{"compound": "near-interface Hf-O bond (regular, non-defective) in the HfSiO4/Si(001) stack", "system": "1.4 Å into the amorphous HfSiO4 from interface 1, the upper (001) face of Si against HfSiO4, total charge 0, reaction: Hf-O + H2O → Hf-OH + H-O", "method": "HISS", "remark": "one path at one site in one model; the bonds that change differ from those named; not checked against measurements", "energy change from the isolated neutral site and gaseous H2O to the initial state [eV]": -0.12, "TS energy referenced to the separated reactants, neutral site and gas-phase H2O [eV]": 1.54, "relative energy of the final state (zero: separated neutral site and H2O gas molecule) [eV]": 1.15}